{"formula": "amorphous InGaZnO4 of low density (5.24 g/cm³)", "case": "Zn atom (bonded to 5 O at 1.91 to 2.21 Å), defect-free, quenched sample 1", "xc": "HSE06 on r²SCAN geometries", "remark": "such values missed their lab check; a learned potential made the glass", "⁶⁷Zn NQCC (C_Q) [MHz]": -28.5}